We ran rev-vdW-DF2 on Pt(CH2CHCH2)2 on the Si-terminated PtSi(011) surface (axes b < a < c) with a precoverage of 5.7 Cl per nm² (in-plane cell area 1.58 nm²) and found that its shortest bond from adsorbate Pt to surface Si is 2.36 Å, its shortest bond from adsorbate Pt to surface Pt is 2.83 Å, its shortest bond from adsorbate C to surface Si is 1.89 Å, its longest Pt-C bond length within the adsorbate is 2.41 Å and its longest C-C bond length within the adsorbate is 1.50 Å.